* Rb2Zr3OF12 in R-3m: PBE0@PBE calculated widest gap near the Fermi level 8.791 eV, calculated gap between filled and empty levels 8.791 eV
* PtCuAl4(11-20) surface in R-3m, 4.1 Å thick film: DFT-PBE calculated band gap 0.0 eV